Simulation summary

PBE0-D3(BJ)//ωB97X-D3(BJ) gives the vapor-phase conversion of TaF<sub>5</sub> and SiCl<sub>4</sub> into TaClF<sub>4</sub> and SiCl<sub>3</sub>F by exchange of ligands (remark: not checked against measurements) an activation enthalpy ΔH‡ at 298 K for the singlet pathway from isolated reactants of 56.4 kJ mol⁻¹.
PW6B95-D3(BJ)//ωB97X-D3(BJ) predicts that the gas-phase reaction SnCl<sub>2</sub> + N<sub>2</sub>H<sub>4</sub> → Sn(NH<sub>2</sub>NH)Cl + HCl has a H(products) − H(reactants) at 298 K of 77.7 kJ mol⁻¹.
r2SCAN meta-GGA gives an In atom (bonded to 5 O at 2.07 to 2.33 Å) (the higher in coupling of 2 such) in amorphous InGaZnO4 (cooled at 270 K/ps) (defect-free, quenched sample 4) (remark: such values missed their lab check, which had only other elements; a learned potential made the glass) a C_Q (e²qQ/h) of ¹¹⁵In of 422 MHz and a quadrupole asymmetry parameter η of 0.47.
r2SCAN + Landauer transport gives B substitutionals on Si sites at the (113) TB in C54 TiSi<sub>2</sub> (1.4 solute atoms per square nanometre, a-axis shortest, c-axis longest) (remark: this method missed its lab check on pure metals' clean boundaries; may not be converged) a solute contribution to the specific grain boundary resistance of -0.050 fΩ m², an area-specific resistance of 1.62 fΩ m², a mean electron reflectivity of 49.4 % and a Landauer conductance per unit area of 0.3043 ×10¹⁵ S/m².